Calculations on Te on the O site in m-zirconium dioxide (4-coordinate O site, mean O–Zr bond length 2.21 Å, spin-only moments 1 μB (charge +3) and 0 μB (charge +2), charge +2 in a higher-lying local minimum) with HISS (remark: it has rearranged away from the named sites; one charge is never the lowest (negative U); such values missed their lab check) yield an Eem^vert (e⁻ capture, initial q = +3) of 1.73 eV and a vertical photoionisation energy for electron release from charge state +2 of 4.40 eV.

With DD-PBE0 on r2SCAN+rVV10 geometries, we obtain for rutile-type TiO2 ((100) film strained 25% of the way to the lattice of RuO2, space group Pnnm) (remark: not checked against measurements; its symmetry isn't settled) a calculated E_gap of 2.96 eV.